Formula  Space group  System  Method  ΔEf [eV]
cubic CdO2  Pa-3  neutral Cd vacancy, 24-atom cell, Cd-rich  DFT (PBEsol)  3.0